Calculated properties

compound, space group, functional, remark, ΔHf [eV per atom]
Sr4Sn4AsP3, Cm, PBEsol, -, -0.6
Au1 Ga1 Te2, "I-42d, no. 122", LAK, -, -0.3
Cs2 K1 La3 Te6, "C2/m, no. 12", PBEsol, -, -1.5
Bi1 Cl1 I2 Zn3, "Pm, no. 6", HSE06, -, -0.6
Y2Au2Zn, Cmmm, PBEsol, -, -0.7
LiAlS2, P-4m2, RPA@r2SCAN, -, -1.6
KGaSe2, I-42d, r2SCAN+D3(BJ), -, -1.1
MgZn5Se6, P3m1, PBEsol, -, -0.7
At2 Cs1 Fr1, "P4/mmm, no. 123", r2SCAN+rVV10+SOC, -, -1.5
CaVO2H, P4/mmm, PBEsol, not the ground state; doubtful, -2.0
As2 Ba1 Zr1, "P6_3/mmc, no. 194", optB88-vdW, -, -1.2
Pb3 S2 Se4 Sn3, "P1, no. 1", rVV10, -, -0.5
B2 Ir1 Rh1 Sr1, "I-4m2, no. 119", r2SCAN+rVV10, -, -0.6
Au5 F8 La1, "I-4m2, no. 119", r2SCAN, -, -1.6
FePSe, Pmn21, MACE-MPA-0 (machine-learned potential), doubtful: it relaxed to a cell whose proportions differ from the given one's by over 8%, -0.4
Cu1 Ga2 Rh4 Y1, "P4/mmm, no. 123", PBEsol, -, -0.6
S3 Se1 V2, "Pm, no. 6", HSE06, doubtful: it includes the strain energy of another functional's geometry, -1.0
Ca1 Ir1 Rh1, "Imma, no. 74", r2SCAN, -, -0.5
Al2 Bi1 La1 O6, "R3, no. 146", PBEsol, -, -2.8
Sr2MgSe3, Immm, LDA, doubtful: it includes the strain energy of another functional's geometry, -1.8
Ba2LiAuAs2, P-6m2, PBEsol, -, -1.0
In2Ga3As4Bi, I-4m2, LAK, doubtful: it includes the strain energy of another functional's geometry, -0.3
Al1 Si1 Y1, "P4/nmm, no. 129", r2SCAN, -, -0.6
Al1 Er2 La1, "P4/mmm, no. 123", PBEsol, doubtful, -0.2